{"formula": "NiSi2 (nickel disilicide)", "sg": "#225", "case": "uniaxially strained by +3.6% along [001], zero transverse strain", "xc": "PBE", "remark": "without LO-TO splitting", "highest zone-center phonon frequency [cm⁻¹]": 305}
{"formula": "cubic perovskite SrNbO3", "case": "-1.2% isotropic strain within the (001) plane", "xc": "PBEsol", "mean in-plane stress, positive in tension [GPa]": -5.113}
{"formula": "LiNbO2", "sg": "P-6m2", "xc": "PBE", "formation energy [eV per atom]": -1.87}
{"formula": "GeH4", "sg": "Cmcm", "xc": "r²SCAN", "density of states within about 0.2 eV of the Fermi level [states/eV per atom]": 0.143}
{"formula": "Mo2SSe3", "case": "sheet, εxx = +3%, other strain components zero, x ∥ shortest lattice vector", "xc": "HSE06@PBE", "remark": "doubtful", "electron affinity [eV]": 3.47}
{"formula": "Pb4Mn4PAs3", "sg": "#25", "case": "constrained to the Na4Mn4PAs3 lattice", "xc": "PBE", "net magnetic moment [μB per atom]": 0.01}
{"formula": "AgAl", "sg": "P-6m2", "case": "+1.6% biaxial strain in the (0001) plane", "xc": "WC", "density of states within about 0.2 eV of the Fermi level [states/eV per atom]": 0.250, "mean Fermi velocity [10⁵ m/s]": 9.500}
{"formula": "stannite-type copper manganese tin sulfide", "case": "+1.5% isotropic strain within the (001) plane", "xc": "PBEsol", "strain normal to the (001) plane [%]": -2.028}